DFT results

BeBr2 (P42/nmc), temperature: 300 | r2SCAN+rVV10 | phonon thermal conductivity along the c axis at 300 K from r2SCAN Boltzmann transport calculations 0.82 W/(m·K)
Cd2AuGaTe4 (No. 121), temperature: 300 | r2SCAN+rVV10 | phonon thermal conductivity along the c axis at 300 K from r2SCAN Boltzmann transport calculations 0.57 W/(m·K)
BaSi4O9 (No. 188), temperature: 300 | DFT-r2SCAN | phonon thermal conductivity along the c axis at 300 K from r2SCAN Boltzmann transport calculations 8.46 W/(m·K)
YSi3O2 (No. 164), temperature: 300 | DFT-r2SCAN | phonon thermal conductivity along the c axis at 300 K from r2SCAN Boltzmann transport calculations 4.99 W/(m·K)
zircon-type TaBO4, temperature: 300 | DFT-r2SCAN | phonon thermal conductivity along the c axis at 300 K from r2SCAN Boltzmann transport calculations 52.10 W/(m·K)
KSnSb (No. 186), temperature: 300 | r2SCAN+rVV10 | phonon thermal conductivity along the c axis at 300 K from r2SCAN Boltzmann transport calculations 1.65 W/(m·K)
AgZn4Pd2AuO8 (No. 47), temperature: 300 | DFT-r2SCAN | phonon thermal conductivity along the c axis at 300 K from r2SCAN Boltzmann transport calculations 6.41 W/(m·K)
P2O5 (No. 15), temperature: 300, grain: 20 | DFT-r2SCAN | phonon thermal conductivity along the c axis at 300 K from r2SCAN Boltzmann transport calculations 24.69 W/(m·K)
WO3 (No. 184), temperature: 300 | DFT-r2SCAN | phonon thermal conductivity along the c axis at 300 K from r2SCAN Boltzmann transport calculations 8.74 W/(m·K)
Cs2SnSiTe4 (P21/c), temperature: 300 | r2SCAN+rVV10 | phonon thermal conductivity along the c axis at 300 K from r2SCAN Boltzmann transport calculations 0.23 W/(m·K)
kesterite Cu2ZnSiTe4, temperature: 300 | DFT-r2SCAN | phonon thermal conductivity along the c axis at 300 K from r2SCAN Boltzmann transport calculations 7.49 W/(m·K)
Rb2Na2Sn2Sb2BrCl (R3m), temperature: 300 | r2SCAN+rVV10 | phonon thermal conductivity along the c axis at 300 K from r2SCAN Boltzmann transport calculations 0.57 W/(m·K)
ZnBe4Se5 (I-4), temperature: 300, grain: 20 | DFT-r2SCAN | phonon thermal conductivity along the c axis at 300 K from r2SCAN Boltzmann transport calculations 25.36 W/(m·K)
YVO4 (No. 141), temperature: 300 | DFT-r2SCAN | phonon thermal conductivity along the c axis at 300 K from r2SCAN Boltzmann transport calculations 11.52 W/(m·K); vs measured: thermal conductivity 9.5 W/(m K) (single crystal, along c, undoped, approximate literature average)
CdZnGe2P4 (I-4), temperature: 300 | r2SCAN+rVV10 | phonon thermal conductivity along the c axis at 300 K from r2SCAN Boltzmann transport calculations 19.59 W/(m·K)
Zn2PN3 (No. 36), temperature: 300 | DFT-r2SCAN | phonon thermal conductivity along the c axis at 300 K from r2SCAN Boltzmann transport calculations 34.01 W/(m·K)